Calculated properties

## CaSr in Pm-3m
LDA results
remark: doubtful: it includes the strain energy of another functional's geometry
energy per atom referenced to the Pmma structure: 1.06 meV per atom

## NbAg in P4/mmm
PBE results
remark: doubtful: it includes the strain energy of another functional's geometry
energy per atom referenced to the Pmma structure: -4.58 meV per atom

## SiSn in Fm-3m
PBE+SOC results
remark: doubtful: it includes the strain energy of another functional's geometry
energy per atom referenced to the Pmma structure: -76.02 meV per atom